Calculations on MnPbI4 (R-3m) (constrained to the PbCdI4 lattice) with PBE+D3(BJ) yield a magnetic moment of 0.8 μ_B/atom.

Calculations on ScAgC2 (P4/nmm) with PET-OMat-S (machine-learned potential) yield a V/N of 13 Å3/atom.